Calculated properties

Q: What does r2SCAN give for the non-dissociated screw dislocation in InP [F-43m] (Burgers vector 1/2⟨110⟩, line along ⟨110⟩, core structure: shuffle set, in the middle of a six-membered ring, dipole array with cores 20 Å apart) (remark: the same calculation in HSE06 missed its lab check)?
A: The topmost filled level measured from the top of the bulk valence band, at a bulk gap of 1.03 eV is 0.16 eV and the lowest unoccupied state above the bulk valence band maximum, for a bulk band gap of 1.03 eV is 0.83 eV.